{"formula": "methylated amorphous SiO2 (a model of SiOCH), with 2.8 Si-CH3 and 1.4 OH per nm²", "case": "reaction CF3COOH → O2CCF3* + H* (opening one of the surface's Si-O bonds), 1.45 nm² cell", "xc": "r²SCAN+rVV10", "remark": "one patch of a glass that a learned potential made; the slab may have a lower form", "length of the new H-O bond in the product [Å]": 0.98, "length of the new O-Si bond in the product [Å]": 1.72}